Calculated properties

Task: estimate the SCAN+rVV10 result for paratellurite (tellurium dioxide) (+3% biaxial strain parallel to (001)).
Answer: onset of strong absorption (10 per μm) 3.530 eV, reflectance at 589 nm 18.30 %, refractive index at 589 nm 2.495, extinction coefficient at 589 nm 0.000, refractive index at 193 nm 1.794 and extinction coefficient at 193 nm 1.354
In experiments on unstrained TeO2 (P41212), the refractive index is 2.35.

Q: What does Hartree-Fock give for CuGa4AlTe8 (P-42m) (uniaxial strain ε = +1.5% along [001])?
A: The onset of strong absorption (10 per μm) is 6.396 eV, the reflectance at 589 nm is 14.51 %, the refractive index at 589 nm is 2.231, the extinction coefficient at 589 nm is 0.000, the refractive index at 193 nm is 3.054 and the extinction coefficient at 193 nm is 0.174.

Q: What does LAK give for potassium oxide (K2O) (Pnma)?
A: The onset of strong absorption (10 per μm) is 4.195 eV, the reflectance at 589 nm is 8.721 %, the refractive index at 589 nm is 1.838, the extinction coefficient at 589 nm is 0.000, the refractive index at 193 nm is 1.350 and the extinction coefficient at 193 nm is 0.858.

Q: What does CAM-B3LYP give for Te2O2SeS (Pm) (-1% biaxial strain in the (001) plane)?
A: The onset of strong absorption (10 per μm) is 5.598 eV, the reflectance at 589 nm is 18.97 %, the refractive index at 589 nm is 2.543, the extinction coefficient at 589 nm is 0.000, the refractive index at 193 nm is 4.231 and the extinction coefficient at 193 nm is 1.679.

Q: What does HSE06 give for Cs2MgMnAg2S4 (C222)?
A: The onset of strong absorption (10 per μm) is 4.108 eV, the reflectance at 589 nm is 12.95 %, the refractive index at 589 nm is 2.124, the extinction coefficient at 589 nm is 0.000, the refractive index at 193 nm is 2.019 and the extinction coefficient at 193 nm is 1.403.

Q: What does r2SCAN give for AgCNSe (Pnnm) (at the lattice parameters of AgCNS)?
A: The onset of strong absorption (10 per μm) is 3.304 eV, the reflectance at 589 nm is 16.10 %, the refractive index at 589 nm is 2.340, the extinction coefficient at 589 nm is 0.000, the refractive index at 193 nm is 1.772 and the extinction coefficient at 193 nm is 0.853.

Q: What does PBE0 give for BaSc4O7 (Pmn21) (at the lattice parameters of BaGa4O7)?
A: The onset of strong absorption (10 per μm) is 7.100 eV, the reflectance at 589 nm is 9.236 %, the refractive index at 589 nm is 1.873, the extinction coefficient at 589 nm is 0.000, the refractive index at 193 nm is 2.278 and the extinction coefficient at 193 nm is 0.000.

Task: estimate the M06-2X result for Rb2InBiCl6 (Fm-3m).
Answer: onset of strong absorption (10 per μm) 3.963 eV, reflectance at 589 nm 9.792 %, refractive index at 589 nm 1.911, extinction coefficient at 589 nm 0.000, refractive index at 193 nm 1.046 and extinction coefficient at 193 nm 0.495